Computed values

| Crystal | Symmetry | System | Method | Remark | Result |
|---|---|---|---|---|---|
| PbBi2HfO6 | R3 | - | B3PW91 | - | calculated VBM–CBM gap 3.76 eV |
| InAl4P5 | No. 160 | - | HSE | - | volume 21.5 Å^3/atom |
| TiSiO4 | No. 186 | - | r2SCAN+rVV10 | - | electron effective mass m* 2.96 m_e |
| Ba2STe | No. 166 | constrained to the Pb2STe lattice | M06-SX | - | calculated lowest direct bandgap 1.989 eV |
| Sr4Ir2Pt2C3N | No. 69 | - | SG4 | - | formation energy per atom -0.20 eV/atom |
| LiTiPtAl | No. 216 | - | PET-OMat-S (machine-learned potential) | - | compression modulus 135 GPa |
| RaGa2H6 | No. 160 | - | HSE | - | calculated VBM–CBM gap 3.48 eV |
| B3N2As | C222 | - | GGA-PBEsol | - | formation energy per atom -0.25 eV/atom |
| calcite (CaCO3) | - | +2.25% (10-10) biaxial strain, out-of-plane dimension fixed | evGW0@r2SCAN | - | calculated VBM–CBM gap 8.17 eV |
| Pt2As | No. 139 | - | GGA-PBEsol | - | density of states N(E) averaged over approximately E_F ± 0.2 eV 0.293 states/eV per atom; mean Fermi speed 8.284 10⁵ m/s; Drude ħω_p (rms average over x, y and z) 5.902 eV; intraband plasma energy for polarisation parallel to the basal plane 4.059 eV; Drude plasma energy ħω_p along the c axis 8.459 eV; direction-averaged ρλ 14.06 10⁻¹⁶ Ω m² |
| L10 ZnPt | No. 123 | - | MACE-MPA-0 (machine-learned potential) | without LO-TO splitting | maximum zone-center phonon frequency (no LO-TO splitting) 176 1/cm |
| ScIrRhAl | No. 119 | - | MACE-MPA-0 (machine-learned potential) | - | volume 15.2 Å^3/atom |
| Ba2OsBiO6 | No. 148 | - | vdW-DF2 | not the ground state | hole conductivity effective mass (directional harmonic mean) 2.398 m_e; largest on-site spin moment 1.880 μB |
| AlSi2HS | P3m1 | - | HSE | - | calculated lowest direct bandgap 2.227 eV |
| CuHg2GaTe3S | Cm | +3.6% biaxial strain in the (001) plane | r²SCAN | - | min. optical phonon freq. at Γ (imag. as negative) 31.41 1/cm |
| CsZn2GaSe4 | No. 23 | - | r²SCAN | - | formation energy per atom -0.81 eV/atom |